DFT results

## Hf3ZrBi2P2 in P3m1
DFT-LDA results
heat of formation: -1.0 eV/atom

## Pt<sub>12</sub>WMg<sub>3</sub> in P4/mmm, neutral platinum-site vacancy (VPt) (site 5 of 5), 32-atom cell
r2SCAN meta-GGA results
mean radial shift ⟨Δr⟩ of the defect's first neighbours (negative if inward): -0.053 Å
maximum atomic displacement in the host lattice: 0.157 Å

## Ca5Ag in P4/mmm, (110) surface, 10.6 Å film
HISS results
remark: doubtful
density of electronic states g(E) within roughly 0.2 eV on either side of the Fermi level: 0.915 states/eV per atom

## Ru8PtRh3 in C2, far pair
DFT (PBEsol) results
density of electronic states g(E) within roughly 0.4 eV on either side of the Fermi level: 1.012 states/eV per atom
pair interaction energy E<sub>int</sub> (negative values indicate attraction): 0.111 eV

## ZnCu<sub>2</sub>SiSSe<sub>3</sub> in Cm, (010) surface plane, 3.8 Å film
r2SCAN+rVV10 results
ionization energy: 5.7 eV

## Hf2AlN in R-3m, (11-20) surface, 6.3 Å film
r2SCAN meta-GGA results
WF: 3.3 eV

## Cu<sub>2</sub>PdY<sub>3</sub> in P4/mmm, (110) surface plane, 9.7 Å film
r2SCAN meta-GGA results
WF: 3.2 eV

## Au<sub>3</sub>Lu, film, in (100) orientation,, about 7 Å thick, with Pd for the outermost Au
r2SCAN meta-GGA results
density of electronic states g(E) within roughly 0.2 eV on either side of the Fermi level: 0.369 states/eV per atom

## Sn<sub>3</sub>Ge<sub>3</sub>Si<sub>2</sub> in Pm, substitutional antimony impurity at the tin site (SbSn) (next to 1 Ge, 1 Si and 2 Sn), 1 in 12
r2SCAN+SOC results
remark: doubtful: it includes the strain energy of another functional's geometry
substitution energy: 0.2 eV

## InAg<sub>2</sub>Zr in Fm-3m, (110) surface plane, 4.7 Å film
r2SCAN meta-GGA results
WF: 4.0 eV

## Ni<sub>11</sub>AsSi<sub>4</sub> in P4/mmm, middle pair
HSE06 hybrid DFT results
remark: doubtful: it includes the strain energy of another functional's geometry
pair interaction energy E<sub>int</sub> (negative values indicate attraction): 0.815 eV

## Al<sub>3</sub>InAs<sub>4</sub> in Pmm2
r2SCAN meta-GGA results
incompressibility: 71 GPa

## Mg5Al9 in R-3m, neutral Mg-on-Al antisite (site 1 of 3), 56-atom cell, Mg-rich
r2SCAN meta-GGA results
ΔE<sub>f</sub>: 0.3 eV

## americium monoantimonide in R-3m, substitutional lead impurity at the antimony site (PbSb), 1 in 14
DFT (PBEsol) results
lattice parameter a: 4.404 Å
cell parameter along the c axis: 10.81 Å
mean dopant–neighbour distance over the 6 closest atoms: 3.192 Å
per-atom volume change ΔV/V<sub>0</sub>: 0.573 %

## NiZr<sub>4</sub>Ge in I422, (100) surface plane, 6.5 Å film
DFT-LDA results
density of electronic states g(E) within roughly 0.2 eV on either side of the Fermi level: 1.210 states/eV per atom

## CoTeBr in Pmmn
MVS results
remark: doubtful
density of electronic states g(E) within roughly 0.2 eV on either side of the Fermi level: 0.398 states/eV per atom
spin polarization around the Fermi energy: -24.53 %